Computed values

[the RPA on the volume (on PBEsol's orbitals)] monoclinic AsGa3S3 in Cm: volume by the RPA = 22.16 Å³ per atom
[DFT-r2SCAN] triclinic BiCs5O5 in P1: net moment = 0.00 μB per atom